Ti3PtBa4O12 in P3m1, No. 156 by r2SCAN shifted to the HSE06 gap → calculated absorption onset energy minus bandgap 0.35 eV, direct optical absorption onset E_onset at 10 μm⁻¹ 4.24 eV, absorption coefficient at 589 nm from direct transitions 0.00 per μm, theoretical maximum power conversion efficiency of a 0.5 μm thick solar cell from direct absorption 5.1 %
Ca5Pt3 in P63/mcm by r²SCAN → g(E_F) 0.27 per eV per atom
SnPd3Te in Pmc2_1, No. 26 by r²SCAN → avg. Bader vol. (Pd) 18.6 Å³, avg. Bader vol. (Sn) 17.8 Å³, avg. Bader vol. (Te) 27.4 Å³
Co3Fe4 in R-3m, No. 166 by r²SCAN → Drude plasma energy ħΩ_p 6.68 eV, r.m.s. Fermi speed 6.51 ×10⁵ m/s, ρ_0λ product 9.12 ×10⁻¹⁶ Ω m², minimum plasma frequency 6.53 eV, max. plasma freq. 6.75 eV, ρ_0λ along the best axis 8.63 ×10⁻¹⁶ Ω m²
In4Pt2RhBa in R-3m, No. 166 by r²SCAN → Drude plasma energy ħΩ_p 4.43 eV, r.m.s. Fermi speed 6.12 ×10⁵ m/s, ρ_0λ product 17.0 ×10⁻¹⁶ Ω m², minimum plasma frequency 2.22 eV, max. plasma freq. 5.19 eV, ρ_0λ along the best axis 12.7 ×10⁻¹⁶ Ω m²
La2Co4InGe3 in P-4m2 by r²SCAN → mean atoms-in-molecules (AIM) charge on La 1.51 e, mean atoms-in-molecules (AIM) charge on Co -0.26 e, mean atoms-in-molecules (AIM) charge on In -0.03 e, mean atoms-in-molecules (AIM) charge on Ge -0.65 e
Rb6SeI2Br2 in C2/m by r2SCAN+rVV10 → 4p orbital population per Rb atom (occupied states) 6.0, Rb 4p-band center vs. VBM (occupied states) -11.02 eV, 4p orbital population per Se atom (occupied states) 5.4, Se 4p-band center vs. VBM (occupied states) -0.07 eV, 5p orbital population per I atom (occupied states) 5.7, I 5p-band center vs. VBM (occupied states) -2.21 eV
FeSrPoO6 in C2, No. 5 by HSE06 → calculated minimum direct energy gap 1.98 eV, calculated band-gap energy (incl. SOC) 1.88 eV
HgKF in P4/nmm, No. 129 by r2SCAN + SOC → valence-band spin splitting 0.00 meV, k-linear spin-splitting coefficient of the valence band 0.00 eV Å, conduction band spin-splitting energy 0.00 meV, CB spin-splitting coefficient α 0.00 eV Å
Ca2TiPt4Ga3 in P-4m2 by r²SCAN → N_3d(E_F) of Ca in states/(eV·Ca atom) 0.30, N_3d(E_F) of Ti in states/(eV·Ti atom) 1.34, N_5d(E_F) of Pt in states/(eV·Pt atom) 0.19, N_4s(E_F) of Ga in states/(eV·Ga atom) 0.052, N_4p(E_F) of Ga in states/(eV·Ga atom) 0.41
Re4LaGeSi in Amm2, No. 38 by r²SCAN → g(E_F) 0.48 per eV per atom
Sr11Bi10 in I4/mmm by r2SCAN+rVV10 → modulus of hydrostatic compression 35.0 GPa